Computed values

compound & space group & case & method & mean atomic volume [Å^3/atom] \\
\hline
CoRuAu2Al3 & Cmcm & no spin & DFT-r2SCAN & 13.9 \\